tetragonal KLi2SbS4 (No. 121) | DFT (r2SCAN) | electron effective mass m*: 0.80 mₑ
trigonal In2AlAsSe3 (No. 156) | DFT (r2SCAN) | electron effective mass m*: 0.13 mₑ